rhombohedral perovskite LaAlO$_{3}$, N$_{O}$–N$_{O}$ complex, charge 0, atom: Al with 4 O at 1.81 to 1.97 Å and 2 N at 1.86 to 1.89 Å, 1.9 Å from the defect / PBEsol ΔSCF on r²SCAN geometries (remark: such values missed their lab check, which had only other elements) / Al 2p XPS chemical shift relative to the defect-free host: -0.76 eV